Crystal & Case & Functional & Remark & Result \\
\hline
substrate-free ZrO₂ film with a thickness of 6 cation layers, cut parallel to the (100) plane of the polar Pca21 crystal & polar axis c, 1×2 cell, bare, doped with 1 Ge for Zr per 51 Å² cell, dopants in the middle layers & r²SCAN on r²SCAN+rVV10 geometries & not checked against measurements; includes the doped film's leaving its phase & Ge dopant formation energy with rutile GeO₂ as source and monoclinic ZrO₂ as sink -0.201 eV per Ge; size of the change in the vacuum-level discontinuity caused by doping 0.02 eV \\
free-standing (-111) slab of monoclinic (P21/c) Hf₀.₅Zr₀.₅O₂ with 6 cation layers & Hf and Zr in alternate planes, bare, doped with 1 Ge for Hf per 44 Å² cell, dopants in the outermost cation layer & one-shot HSE06 on r²SCAN+rVV10 orbitals and geometries & not checked against measurements & Ge dopant formation energy with rutile GeO₂ as source and monoclinic HfO₂ as sink 0.651 eV per Ge \\